Compound  Space group  Theory  Remark  ΔE relative to C2/m [meV/atom]
TiO2  Pnma  GFN1-xTB (tight binding)  doubtful: it relaxed to a cell whose proportions differ from the given one's by over 8%  132.5
MgZnO2  R-3m, No. 166  DFT (LDA)  doubtful: it includes the strain energy of another functional's geometry  4.57
NbTi3O8  P2/m  DFT-PBEsol  -  -1.48
TiNbN2  P4/mmm, No. 123  PET-OMAD-S (machine-learned potential)  -  20.49